Simulation summary

BEEF-vdW gives orthorhombic Ru2CoNi (space group No. 47) a magnetic moment of 0.34 μB/atom. r²SCAN+SOC gives Cu substituting for Zn in ZnSn2 (space group Fm-3m) (1 in 8) (remark: doubtful) a density of states within about 0.4 eV of the Fermi level of 0.298 states/eV per atom. HSE06 gives a neutral native Zr interstitial (Zr(i)) in tetragonal Zr2N2O (space group No. 139) (25-atom cell, chemical potentials of the pure elements) (remark: doubtful: it includes the strain energy of another functional's geometry) a formation energy of 2.35 eV. r2SCAN predicts that Co incorporated on the Bi sublattice (Co(Bi)) in rhombohedral Ba2BiTaO6 (1/4 substitution) (remark: doubtful: the moment doesn't fit the electron count, so bands are partly filled on this k-mesh) has a net spin moment of the cell of 3.407 μB and a largest spin moment on one atom of 2.771 μB. HSEsol gives the (100) surface of orthorhombic ZrNbSb (space group No. 62) (t_film = 11.0 Å) a calculated band gap of 0.00 eV. r²SCAN+rVV10+SOC predicts that Ti incorporated on the Zr sublattice (Ti(Zr)) in tetragonal HfZrAg (space group No. 107) (1/9 substitution) (remark: doubtful: it includes the strain energy of another functional's geometry) has a substitution energy of 0.30 eV. r2SCAN gives the (110) surface of half-Heusler ZrRuSb (t_film = 11.1 Å) a surface energy of 1.45 J/m2. HSE06 predicts that a neutral Cl-on-Mn antisite in Tl2MnCl2Br4 (space group I4/mmm) (36-atom cell) (remark: doubtful: the cell's symmetry or starting geometry may have kept it from a lower structure) has a calculated gap between filled and empty levels of 0.000 eV. MACE-MPA-0 (machine-learned potential) gives Au2SnSb (space group R3m) (remark: without LO-TO splitting) a highest zone-center phonon of 103 cm-1. HSE06 gives monoclinic CoCr2Te4 (space group No. 12) a calculated band gap of 0.00 eV. PBEsol predicts that tetragonal Pd2AgGa (space group No. 123) has a volume of 14.8 Å³/atom. HSE06 gives hexagonal CaY3 (space group No. 194) a density of states within about 0.2 eV of the Fermi level of 1.849 states/eV per atom. MS0 predicts that the (110) surface of B2 LaAg (t_film = 13.3 Å) has a density of states within about 0.2 eV of the Fermi level of 0.889 states/eV per atom. MACE-MPA-0 (machine-learned potential) gives orthorhombic V2Fe5Pt (space group No. 21) a highest zone-centre vibration of the computed cell of 238.8 cm⁻¹. HSEsol gives Sr2IrBiO6 (space group P-1) (remark: not the ground state; doubtful) a largest spin moment on one atom of 1.016 μB. HSE03 predicts that TiMoAlC (space group P63mc) has a density of states within about 0.4 eV of the Fermi level of 0.355 states/eV per atom.